Computed values

- [Hf(HPO$_4$)(H$_2$O)$_6$]2+ in water, dodecahedral, singlet, ligand bound by 2 phosphoryl O, protonated at phosphoryl O; ligand, in any protonation state: phosphate: ωB97M-V/SMD//B3LYP-D4 with no outer waters lowest Wiberg bond order from Hf to the ligand's phosphoryl O 0.56, highest Wiberg bond order from Hf to the ligand's phosphoryl O 0.61, minimum Hf–water Wiberg bond order 0.36, largest Hf–water Wiberg bond order 0.41